DFT results

PBE with spin-orbit coupling in second variation predicts that NaMnWCl$_6$ (space group R3) has a magnetocrystalline anisotropy constant K (PBE) of -0.73 MJ/m³, a magnetocrystalline anisotropy energy per magnetic atom (PBE) of -0.492 meV and an orbital moment at the site with the largest magnetic moment (PBE) of 0.010 μ_B.